DFT results

According to r2SCAN+rVV10, Rb$_2$K$_2$OI$_2$ (No. 139) has a ⟨V$_{Bader}$⟩(Rb) of 30.2 Å³, a ⟨V$_{Bader}$⟩(K) of 21.4 Å³, a ⟨V$_{Bader}$⟩(O) of 21.1 Å³ and a ⟨V$_{Bader}$⟩(I) of 60.4 Å³.
According to DFT (r2SCAN), Zn3Ga3Al2 (P-1) has a ⟨V$_{Bader}$⟩(Zn) of 16.1 Å³, a ⟨V$_{Bader}$⟩(Ga) of 18.4 Å³ and a ⟨V$_{Bader}$⟩(Al) of 13.2 Å³.